First-principles data

Q: What does rev-vdW-DF2 give for the band of the antisymmetric Si-C stretch of CH3 bonded to Si (mixed with the antisymmetric Si-N stretch of N bonded to three Si; the higher in wavenumber of 2 such; one mode per cell) at the reacting site after the step N-H* + SiMe3(NMe2) → N-SiMe3* + HNMe2 on a-Si₃N₄ with 4.3 NH₂ sites/nm² and 4.3 NH sites/nm² (in-plane cell area of 1.2 nm²) (remark: one small patch, and a learned potential made the glass; the product may have lower forms)?
A: The mean length of the stretching bonds is 1.884 Å.

Q: What does DFT-PBEsol give for anatase TiO2 with 2 Nd for Ti and 1 O vacancy in 16 formula units (lowest arrangement found, stress-free, space group P1, the ideal anatase cell's axes a ≤ b, single domain at 0 K and fixed strain) (remark: the same calculation in r2SCAN+rVV10 missed its lab check; the anatase cell is partly reconstructed; functionals give different space groups; seems to include a switch that may be irreversible; the cell is polar, so this may be a frozen ferroelectric's response)?
A: The permittivity between fields of ±1 MV/cm (along a) is 88.6, the polarization induced by 1 MV/cm (along a, in the stiffer sense) is 5.83 μC/cm², the energy density stored at 1 MV/cm (along a, in the stiffer sense) is 2.89 J/cm³, the polarization induced by 1 MV/cm (along a, in the softer sense) is 9.69 μC/cm² and the energy density stored at 1 MV/cm (along a, in the softer sense) is 3.23 J/cm³.